Calculations on HfO2 + 6.25 at.% Mg + 12.5 at.% Nb (cation basis), orthorhombic Pbca, antipolar (stress-free, one quasi-random Hf26Nb4Mg2O64 cell) with HSE06 on r2SCAN+rVV10 geometries (remark: not checked against measurements) yield a calculated band gap (counting any defect levels) of 4.07 eV.
Calculations on HfO2 + 3.12 at.% Si + 3.12 at.% Ti (cation basis), orthorhombic Pbca, antipolar (stress-free, one quasi-random Hf30SiTiO64 cell) with HSE06 on r2SCAN+rVV10 geometries (remark: not checked against measurements) yield a calculated band gap (counting any defect levels) of 4.63 eV.